{"formula": "AuRhO₂", "sg": "No. 194", "case": "(101̄0) face, 10.6 Å thick", "xc": "HSE06 hybrid DFT", "surface energy γ [J m⁻²]": 1.14}
{"formula": "Ta₅Mo", "sg": "No. 12", "case": "(100) face, 4.9 Å thick", "xc": "r2SCAN meta-GGA", "near-Fermi-level density of states (DOS, window half-width ≈ 0.2 eV) [states/eV per atom]": 0.609}
{"formula": "BaTiO₃", "sg": "No. 20", "case": "Pt incorporated on the Ti sublattice (site 1 of 2), on 1 of 6 sublattice sites", "xc": "GGA-PBEsol", "ΔE_sub [eV]": 7.84}
{"formula": "In₂AlSb₃", "sg": "No. 59", "case": "(100) face, 5.0 Å thick", "xc": "GGA-PBEsol", "remark": "doubtful", "electron work function [eV]": 4.43}
{"formula": "beta-AgAlO₂", "case": "Pb incorporated on the Al sublattice, on 1 of 8 sublattice sites", "xc": "r2SCAN+rVV10", "ΔE_sub [eV]": 7.02}
{"formula": "MoFePtNi", "sg": "No. 119", "xc": "EAM (force field)", "cell volume per atom [A^3/atom]": 13.1}
{"formula": "GaAl₂Sb₃", "sg": "No. 9", "xc": "HSE06 hybrid DFT", "length of lattice vector a [Å]": 7.544, "b [Å]": 13.07, "c [Å]": 7.544, "ρ [g/cm³]": 4.632, "mean nearest-neighbour distance [Å]": 2.664, "lattice angle β of the conventional cell [°]": 109.5}
{"formula": "LaAg₂Sn", "sg": "No. 194", "case": "(112̄0) face, 11.9 Å thick", "xc": "r2SCAN meta-GGA", "surface energy γ [J m⁻²]": 0.94}
{"formula": "In2Ga4Te5Se", "sg": "Cm", "case": "sheet, 1 layer", "xc": "DFT-LDA", "hole effective mass (harmonic mean over directions) [mₑ]": 0.341}
{"formula": "ScHf₂N₃", "sg": "No. 164", "case": "(101̄0) face, 13.7 Å thick", "xc": "HSE06 hybrid DFT", "computed bandgap [eV]": 0.00}
{"formula": "InAl₄As₃Sb₂", "sg": "No. 5", "xc": "PET-OMat-S (machine-learned potential)", "bulk modulus B0 [GPa]": 56}
{"formula": "Sc₂SbAsS₆", "sg": "No. 6", "xc": "r2SCAN+D3(BJ)", "cell volume per atom [A^3/atom]": 22.3}
{"formula": "SrRhZnIn", "sg": "No. 160", "case": "neutral In antisite on the Rh site, 32-atom cell, μi = μi(pure element)", "xc": "SOGGA11", "remark": "doubtful: it includes the strain energy of another functional's geometry", "E_form [eV]": 1.09}
{"formula": "Rh₂Zn", "sg": "No. 139", "case": "(001) face, 5.5 Å thick", "xc": "r2SCAN meta-GGA", "surface energy γ [J m⁻²]": 2.84}
{"formula": "TaSnPt₂Se₈", "sg": "No. 6", "case": "nanosheet, 1 ML", "xc": "PET-OMat-S (machine-learned potential)", "remark": "doubtful: it includes the strain energy of another functional's geometry", "formation energy from the elements [eV/atom]": -0.44}
{"formula": "Sn3ZnO4", "sg": "Amm2", "case": "sheet, 3 layers", "xc": "SevenNet-0+D3(BJ) (machine-learned potential)", "cleaving energy [J m⁻²]": 0.42}